Calculated properties

* NiRuSb6 (space group Pn-3), neutral Ni vacancy, Ni-rich: r²SCAN defect formation enthalpy ΔH_f 2.56 eV
* Ho2Rh12As7 (space group P-3): r²SCAN (remark: 4f moments left out) net spin moment 0.00 Bohr magnetons per atom
* tetragonal Mg2TiO4: r²SCAN electronic part of the relative permittivity at the r²SCAN level 3.79
* Rb2Rh2Cu4P5 (space group I4/mmm): r²SCAN bulk modulus B_0 56 GPa